Calculated properties

Within DFT-r2SCAN, V3PtC2 (P63/mmc) is found to have a bulk modulus K of 266 GPa.
TaWC2 (#194) was studied in DFT-r2SCAN, where its bulk modulus K equals 363 GPa.